First-principles data

Q: What does r2SCAN+D3(BJ)-ATM give for HfSe2Br2 (C2/m)?
A: The formation enthalpy is -1.4 eV/atom.

Q: What does r2SCAN give for VAuGa$_{2}$ (P4/mmm)?
A: The formation enthalpy is -0.1 eV/atom.

Task: estimate the r2SCAN+SOC result for TiCu$_{4}$Al$_{3}$ (P4/mmm).
Answer: formation enthalpy -0.3 eV/atom

Q: What does rev-vdW-DF2 give for SrAg$_{2}$GeSi (I4mm) (remark: doubtful: it includes the strain energy of another functional's geometry)?
A: The formation enthalpy is -0.3 eV/atom.

Task: estimate the HSE06 result for GaAl3P3Sb (Amm2).
Answer: formation enthalpy -0.5 eV/atom

Task: estimate the HSE06 result for Pt$_{2}$InZn (Pmmm).
Answer: formation enthalpy -0.6 eV/atom

Q: What does LDA give for LuSb₂O₄Cl (P4/mmm) (remark: doubtful: it includes the strain energy of another functional's geometry)?
A: The formation enthalpy is -2.3 eV/atom.

Task: estimate the rMS-RPBEl result for K2MnF2Cl4 (I4/mmm).
Answer: formation enthalpy -1.8 eV/atom